DFT results

We ran r²SCAN on an In atom (neighbours O at 2.07, 2.08, 2.09, 2.24, 2.25 and 2.41 Å; nearest metal Ga at 3.09 Å; 7.07 Å from the defect) at an O vacancy holding one H (charge 0; as H on metal; the missing O was bonded to 1 In and 2 Ga; nearest metals Ga at 1.7 Å, In at 2.2 Å, Ga at 2.4 Å, Ga at 3.4 Å and Ga at 3.8 Å) in amorphous InGaZnO_x (In/Ga/Zn molar ratio 2/3/1) (remark: not checked against measurements; a learned potential made the glass; this method's Ga and In couplings were 30 to 70% too small in two measured radicals; the isotropic part lacks core polarization; this form is never the stable one in HSE06) and found that its isotropic hyperfine constant A$_{iso}$ of ¹¹⁵In is 72.8 MHz, its ¹¹⁵In A-tensor principal value (smallest by absolute value) is 68.3 MHz, its principal hyperfine parameter A$_{ii}$ of ¹¹⁵In (second largest in magnitude) is 69.4 MHz and its ¹¹⁵In hyperfine coupling tensor principal component (largest in magnitude) is 80.6 MHz.
We ran LAK on r2SCAN geometries on an In atom (neighbours O at 2.11, 2.21, 2.23, 2.24 and 2.26 Å; nearest metal Zn at 2.96 Å; 1.99 Å from the defect) at an O vacancy holding one H (charge 0; as H on metal; the missing O was bonded to 3 In; nearest metals In at 1.8 Å, In at 2.0 Å, In at 2.2 Å, Zn at 3.1 Å and Zn at 3.3 Å) in InGaZnO$_{4}$ (amorphous, low density, 4.75 g/cm³) (remark: not checked against measurements; a learned potential made the glass; it may ionize in a larger cell; the isotropic part lacks core polarization; this form is never the stable one in HSE06) and found that its isotropic hyperfine constant A$_{iso}$ of ¹¹⁵In is 1464 MHz, its ¹¹⁵In A-tensor principal value (smallest by absolute value) is 1411 MHz, its principal hyperfine parameter A$_{ii}$ of ¹¹⁵In (second largest in magnitude) is 1416 MHz and its ¹¹⁵In hyperfine coupling tensor principal component (largest in magnitude) is 1564 MHz.